Within r2SCAN, AgNi2Co3 (space group P4/mmm) is found to have a formation energy of 0.17 eV/atom. Fr2GeCl4 (space group I4/mmm) was studied in rMS-RPBEl, where its formation energy equals -1.41 eV/atom. GeSb4STe6 (space group P-3m1, no. 164) was studied in r²SCAN+rVV10, where its formation energy equals -0.15 eV/atom. Within PET-OMat-S (machine-learned potential), NbIrGa (space group P-62m) is found to have a formation energy of -0.52 eV/atom. PbNa2GeTe3Se (space group Cm, no. 8) was studied in PET-MAD-S 1.6 (machine-learned potential), where its formation energy equals -0.66 eV/atom. Within AM05, Ba9TeSe2 (space group C2/m) (remark: doubtful: it includes the strain energy of another functional's geometry) is found to have a formation energy of -0.87 eV/atom. Cd4HgSeTe4 (space group I-4) was studied in MS0 (remark: doubtful: it includes the strain energy of another functional's geometry), where its formation energy equals -0.44 eV/atom. Within HSE06, NbCaO3 (space group I4/mcm, no. 140) is found to have a formation energy of -2.82 eV/atom. CdMn2SnO6 (space group R3) was studied in mBEEF (remark: doubtful: it includes the strain energy of another functional's geometry), where its formation energy equals -1.81 eV/atom. AlPt2Ta (space group P4/mmm, no. 123) was studied in RPA@r²SCAN, where its formation energy equals -0.81 eV/atom. Within HSE06, Mg2BaSi2 (space group I4/mmm, no. 139) (remark: doubtful: it includes the strain energy of another functional's geometry) is found to have a formation energy of -0.38 eV/atom. Bi3Al3K2CsH3 (space group R3, no. 146) was studied in r2SCAN, where its formation energy equals -0.36 eV/atom. Within HSE06, GaNiLu (space group P-6m2, no. 187) (remark: doubtful: it includes the strain energy of another functional's geometry) is found to have a formation energy of -0.61 eV/atom. Pt3Ag (space group Pmmm, no. 47) was studied in r²SCAN+rVV10, where its formation energy equals 0.02 eV/atom. NaBeP (space group P-6m2) was studied in r2SCAN, where its formation energy equals -0.57 eV/atom. In2TlRbSe2 (space group P-1, no. 2) was studied in SOGGA, where its formation energy equals -0.52 eV/atom. Within PBEsol, chromium monoboride (CrB) (space group Cmcm, no. 63) is found to have a formation energy of -0.58 eV/atom. Experimentally, CrB (Cmcm) has a formation enthalpy of -75.4 kJ/mol, or -0.391 eV/atom (orthorhombic). Within PET-MAD-S 1.6 (machine-learned potential), K2CaMgP2 (space group P-4m2) is found to have a formation energy of -0.88 eV/atom. PdInCu (space group P2_1/m, no. 11) was studied in MACE-MPA-0 (machine-learned potential), where its formation energy equals -0.29 eV/atom. Within HSE06, BaAs2 (space group P2_1/m, no. 11) is found to have a formation energy of -0.89 eV/atom. Within r²SCAN+D3(BJ), wolframite-type GaTaO4 (space group P2/c) (remark: doubtful: it includes the strain energy of another functional's geometry) is found to have a formation energy of -2.72 eV/atom. AuMg3Ca2 (space group R-3m, no. 166) was studied in WC, where its formation energy equals -0.33 eV/atom. ZnHgSTe (space group R3m, no. 160) was studied in LDA, where its formation energy equals -0.36 eV/atom. Within LDA, HgCd2S2Te (space group Imm2, no. 44) is found to have a formation energy of -0.46 eV/atom.